First-principles data

Formula & Space group & Case & Theory & Work function [eV] \\
\hline
PdAu2Sn2 & C2/c & (001) surface, 9.8 Å film & r2SCAN meta-GGA & 4.5 \\
Au2In6Sn(10-10) surface & No. 164 & 12.1 Å film & r2SCAN meta-GGA & 4.1 \\
La4Ga2Al(10-11) surface & No. 166 & 8.8 Å film & HSE06 hybrid DFT & 2.7 \\
CaSc2Pd2(100) surface & No. 127 & 11.7 Å film & optPBE-vdW & 3.7 \\
Ti2CF2 MXene & - & two-dimensional crystal, 3 layers & mBEEF & 4.9 \\
AuPd2InSn2(10-10) surface & No. 164 & 4.0 Å film & r2SCAN meta-GGA & 4.5 \\
Zr3S(010) surface & No. 63 & 10.0 Å film & HSE06 hybrid DFT & 3.9 \\
HfNbCS(11-20) surface & No. 187 & 8.3 Å film & HISS & 3.7 \\